Computed values

Compound & Symmetry & Functional & Result \\
\hline
CdYAsSe & R3m & r²SCAN & lowest optical phonon at the zone centre (negative if imaginary) 30.50 cm⁻¹ \\
hexagonal GeTiW & P$\bar{6}$2m, #189 & r²SCAN & energy of formation -0.3 eV per atom \\